DFT results

According to GGA-PBEsol, Ti4N3 (space group I4/mmm) has an average volume per atom of 10.6 Å³/atom. At the GGA-PBEsol level, MnCo2Ge (space group Fm-3m) (-3% biaxial strain in the (001) plane) shows an average volume per atom of 11.0 Å³/atom. According to vdW-DF-cx, BiScOS2 (space group P4/nmm, tetragonal) has a formation energy per atom of -1.69 eV atom⁻¹. At the EV93 level, Ba2UZnO6 (space group Fm-3m) (+1.5% biaxial strain in the (001) plane) shows a mean electronic dielectric constant ε∞ of 4.660 and a mean long-wavelength refractive index of 2.159. According to r²SCAN, Ti3Te4 (space group P6_3/m, hexagonal) has a calculated band gap of 0.00 eV. At the GGA-PBEsol level, ordered PuAs0.75P0.25 (space group Pm-3m, cubic) (+1.5% biaxial strain in (001), no Poisson relaxation) shows a calculated band gap of 0.00 eV. At the HSE06+D3 level, ordered AlSeBr0.25Cl0.25I0.5 (space group P1, triclinic) (in the unit cell of Al4Te4BrClI2) shows an average nearest-neighbor distance of 2.350 Å and a mean distance between the selenium site and the 3 closest atoms of 2.468 Å. According to MACE-MPA-0 (machine-learned potential), Cd2PtO4 (space group Cmmm, orthorhombic) has a formation energy per atom of -1.00 eV atom⁻¹. According to GGA-PBEsol, SbGaO2Se (space group P4mm) has a C13 of 61.47 GPa, a C33 of 141.7 GPa, a C44 of 3.26 GPa, a median photon energy hν for optical transitions of 4.256 eV and a VRH Poisson's ratio of 0.397. At the r²SCAN level, Sc4SnTe4 (space group C2/m, monoclinic) shows a density of 5.253 g cm⁻³, an average nearest-neighbor distance of 2.920 Å, a cell parameter a of 13.93 Å, a b lattice parameter of 4.145 Å, a unit-cell edge length c of 10.25 Å and an interaxial angle β in the conventional cell of 120.2 deg. At the r²SCAN level, BaGeAs2O8 (space group C2/m, monoclinic) (biaxial ε∥ = +0.8%, (001) plane) shows a median photon energy hν for optical transitions of 10.71 eV, a total energy per atom referenced to zero strain of 0.864 meV per atom and a mean biaxial stress (tension positive) of 1.528 GPa. At the GGA-PBEsol level, Au8In2Bi (space group P-1, triclinic) (biaxial ε∥ = +0.8%, (100) plane) shows a density of electronic states g(E) within roughly 0.4 eV on either side of the Fermi level of 0.320 states/eV per atom, a total energy per atom referenced to zero strain of 0.724 meV per atom and a mean biaxial stress (tension positive) of 0.764 GPa. According to GGA-PBEsol, Mg2LaZnSb3 (space group P6_3/mmc, hexagonal) has a calculated direct band gap of 0.515 eV. According to PET-MAD-S 1.6+D3(BJ) (machine-learned potential), BaLa2Nb2O9 (space group I4/mmm, tetragonal) (uniaxial strain ε = -1% along [100]) has an average volume per atom of 13.9 Å³/atom. At the r²SCAN level, UNi4Al (space group F-43m) (+2% biaxial strain in the (001) plane) (remark: doubtful: the average over energy may be far from the value at the Fermi level itself, and can even change the other way) shows a density of electronic states g(E) within roughly 0.2 eV on either side of the Fermi level of 1.249 states/eV per atom. At the GGA-PBEsol level, Zn2SnTe3 (space group P-3m1, trigonal) shows a bulk modulus B of 59 GPa. According to vdW-DF2, ordered CuCo2Sn0.75Si0.25 (space group R-3m, rhombohedral) has a magnetization M of 0.02 μB/atom. At the r²SCAN+D3(BJ) level, Zr2TiVS8 (space group P-3m1) (at 2 GPa) shows an average volume per atom of 19.5 Å³/atom. At the r²SCAN+rVV10 level, C5RuSe5 (space group C2/c, monoclinic) shows a density of 3.310 g cm⁻³, an average nearest-neighbor distance of 1.704 Å, a cell parameter a of 13.59 Å, a b lattice parameter of 7.810 Å, a unit-cell edge length c of 11.62 Å and an interaxial angle β in the conventional cell of 115.2 deg. At the HSE level, B5PAs3Sb (space group R3m, rhombohedral) (biaxial ε∥ = +2%, (10-10) plane) shows a calculated band gap of 0.83 eV. According to PET-MAD-S 1.6+D3(BJ) (machine-learned potential), LaTaN2O (space group Fmmm, orthorhombic) (biaxial ε∥ = -1.5%, (001) plane) has a total energy per atom referenced to zero strain of 7.116 meV per atom and a mean biaxial stress (tension positive) of -6.056 GPa. According to MACE-MPA-0 (machine-learned potential), Pu3Sn (space group P4mm, tetragonal) (biaxial ε∥ = +1%, (100) plane) (remark: doubtful) has a total energy per atom referenced to zero strain of 1.207 meV per atom and a mean biaxial stress (tension positive) of 0.736 GPa. At the optPBE-vdW level, Hf2MnAu9 (space group P4/mmm, tetragonal) shows a density of electronic states g(E) within roughly 0.4 eV on either side of the Fermi level of 0.860 states/eV per atom, a spin polarization P close to the Fermi level of -17.66 % and a maximum site-projected spin moment of 4.126 Bohr magnetons. According to GGA-PBEsol, Y5Te7 (space group C2/m, monoclinic) has a formation energy per atom of -1.41 eV atom⁻¹. According to OFR2, WRu3NiSi5 (space group P4mm) (remark: doubtful: it includes the strain energy of another functional's geometry) has a formation energy per atom of -0.36 eV atom⁻¹. According to sX-LDA, copper titanate (space group P-1, triclinic) has a calculated band gap of 4.72 eV. According to evGW@r²SCAN, ScTiO3 (space group Pmn21) has a calculated band gap of 0.67 eV. According to vdW-DF-C09, Ir7Ge2Si2 (space group P3m1, trigonal) (remark: doubtful: it includes the strain energy of another functional's geometry) has a formation energy per atom of -0.06 eV atom⁻¹. At the rVV10 level, C10H4Cl4N2O2 (space group C2/c, monoclinic) (under 1.5 GPa) shows a calculated band gap of 2.43 eV. At the HSEsol level, ScIr2Hf (space group Fm-3m) shows a calculated band gap of 0.00 eV. According to r²SCAN, MgY2Ag (space group P4mm) has a cell parameter a of 3.704 Å, a unit-cell edge length c of 7.482 Å, a density of 5.016 g cm⁻³ and an average nearest-neighbor distance of 3.097 Å. According to r²SCAN+rVV10, double perovskite strontium copper tellurate (remark: doubtful: it includes the strain energy of another functional's geometry) has a formation energy per atom of -2.15 eV atom⁻¹.